1. AuCaAs (P63mc): r²SCAN (remark: doubtful) ΔHf -1.00 eV/atom
2. Zn2Li2Ca (I4/mmm): r²SCAN ΔHf -0.07 eV/atom
3. Zr2NbN3 (Immm): r²SCAN ΔHf -1.67 eV/atom
4. NiWTe (P3m1): r²SCAN+SOC mean density of states in a window of roughly ±0.2 eV centred on EF 0.843 states/eV per atom
5. ordered Si0.5Ge0.375Sn0.125 (Pm): HSE06 V/N 22.7 Å^3/atom
6. Mg2SrP2 (I4/mmm): PBEsol elastic stiffness coefficient c13 23.41 GPa, elastic stiffness coefficient c33 81.75 GPa, elastic stiffness coefficient c44 1.86 GPa, Hill-averaged Poisson ratio 0.364
7. Cd2SrO3 (P-3m1): r²SCAN calculated Eg (direct) 1.389 eV
8. MgCd2SeSTe (Cm): r²SCAN me* 0.16 m0